{"formula": "Ti diffusion along the Σ11 (332)[1-10] symmetric tilt grain boundary in bcc Mo", "xc": "GGA-PBEsol", "remark": "the same calculation in r2SCAN missed its lab check", "segregation energy from its most stable site in bulk Mo (negative if bound) [eV]": 0.10}